| Crystal | Space group | Method | Result |
|---|---|---|---|
| CrSi2O5 | Pmma | r2SCAN+U | energy of formation -2.78 eV/atom |
| Hf4Co2Cd2In3 | P2/m | r2SCAN | net moment 0.00 μB/atom |